Calculated properties

We ran rev-vdW-DF2 on the reaction MoH2Cp2* + H* → MoHCp2* + H2* on Si-terminated tetragonal MoSi2(112) precovered with 7.3 H per nm² (1.65 nm² cell) and found that its molybdenum-hydrogen distance in the activated complex (bond being broken) is 2.11 Å, its r‡(H–H), forming bond is 0.89 Å, its ν‡ (magnitude of the imaginary frequency, fixed slab) is 182 cm^-1, its q_Bader(ads) at the TS is 0.21 e and its ZPE correction to E_a,fwd is -0.05 eV.

When the reaction MoH2Cp2* → MoHCp2* + H* on Si-terminated Mo5Si3(110) is calculated with rev-vdW-DF2, the molybdenum-hydrogen distance in the activated complex (bond being broken) is 2.42 Å, the ν‡ (magnitude of the imaginary frequency, fixed slab) is 634 cm^-1, the q_Bader(ads) at the TS is -0.06 e and the ZPE correction to E_a,fwd is -0.08 eV.